Calculated properties

Compound; Space group; Case; Method; Remark; Result
CsCdVCl₆; P312; neutral Xeᵢ defect, 27-atom supercell, referenced to the pure elements; r²SCAN+D3(BJ); doubtful: the cells may be in different spin or electronic states, so their differences needn't come from the stated change; formation energy -0.10 eV
BaCdCu4O6; C2/m; -; MACE-MPA-0 (machine-learned potential); -; bulk modulus 88 GPa
Sr₃Sn₂GeF₁₈; R32; -; LAK; doubtful: it includes the strain energy of another functional's geometry; energy of mixing from SrSnF6 and SrGeF6 in the P312 structure 1.034 meV/atom
NbCoTe2; P3m1; sheet, 2 layers; HSE03; doubtful: the run may have ended in a false, metastable or unconverged electronic or spin state; ionization potential 5.28 eV
TmAgSe₂; P2₁2₁2₁; -; mBEEF; -; calculated band gap 0.00 eV
(010) MgNi₂As surface; Cmcm; t_film = 9.6 Å; DFT-PBEsol; -; surface energy 1.22 J/m2
Ta2NiGe; P21/m; (010) surface, 3.6 Å film; DFT (r2SCAN); -; surface energy 2.41 J/m2
MgAu₆In; P6̄m2; neutral Oᵢ defect, 24-atom supercell, referenced to the pure elements; DFT-PBEsol; doubtful; formation energy -0.25 eV